Calculated properties

ordered AlP0.5Sb0.5 in P-4m2, no. 115 by DFT-PBEsol -> a-axis length 4.101 Å, c-axis lattice parameter 5.814 Å, theoretical density 3.510 g/cm^3, avg. NN distance rNN 2.470 Å, shortest bond length from Sb to its first coordination sphere 2.611 Å, maximum first-shell bond length around antimony 2.611 Å